OFR2 predicts that the Sr-Ti-Ir compound SrTiIr (space group P4/nmm) has an electronic density of states near the Fermi level (within about 0.4 eV) of 0.899 states/eV per atom. HLE17 predicts that Sn substituting for Al (next to 8 Al and 4 Rh) in Rh2Al5 (space group P63/mmc) (1 in 20) has an electronic density of states near the Fermi level (within about 0.4 eV) of 0.228 states/eV per atom. r²SCAN predicts that Bi replacing Y (Bi_Y) in yttrium hafnium nitride Y2HfN3 (space group I4/mmm) (1 of 10 replaced) has an electronic density of states near the Fermi level (within about 0.4 eV) of 0.177 states/eV per atom. HISS gives Sn2GeSi (space group Cm) an electronic density of states near the Fermi level (within about 0.4 eV) of 0.009 states/eV per atom. LDA gives a neutral missing Y atom (v_Y) (next to 12 Co and 4 Y) in Mg-Y-Co compound MgY3Co8 (space group R3m) (calculated in a cell of 36 atoms) an electronic density of states near the Fermi level (within about 0.4 eV) of 1.370 states/eV per atom, a spin polarisation of the electronic states near the Fermi level of -44.76 %, a net magnetic moment of the simulation cell (spin only) of 21.66 Bohr magnetons and a maximum local spin moment of 1.151 Bohr magnetons. r2SCAN+SOC predicts that the Nb-V-Mo compound NbVMo6 (space group Amm2) has an electronic density of states near the Fermi level (within about 0.4 eV) of 0.499 states/eV per atom. MS-B86bl predicts that B replacing C (B_C) in titanium gold carbide Ti3AuC (space group Pm-3m) (1 of 8 replaced) has an electronic density of states near the Fermi level (within about 0.4 eV) of 0.558 states/eV per atom. HSE predicts that the calcium aluminum fluoride Ca2AlF8 (space group C2/m) has an electronic density of states near the Fermi level (within about 0.4 eV) of 0.590 states/eV per atom. r²SCAN gives Nb replacing Sc (Nb_Sc) (site 1 of 3) in scandium phosphide Sc7P3 (space group P63mc) (1 of 28 replaced) an electronic density of states near the Fermi level (within about 0.4 eV) of 0.799 states/eV per atom. r²SCAN gives AlB2-type YB2 (space group P6/mmm) an electronic density of states near the Fermi level (within about 0.4 eV) of 0.290 states/eV per atom. LDA gives a neutral missing Au atom (v_Au) (next to 5 Sb and 1 Sn) in gold tin antimonide Au3SnSb2 (space group I4/mmm) (calculated in a cell of 30 atoms) an electronic density of states near the Fermi level (within about 0.4 eV) of 0.413 states/eV per atom. GGA-PBEsol gives neutral antisite Y on the Sr sublattice (Y_Sr) in Sr-Mg-Y compound SrMg2Y (space group P4/mmm) (calculated in a cell of 32 atoms) an electronic density of states near the Fermi level (within about 0.4 eV) of 0.988 states/eV per atom.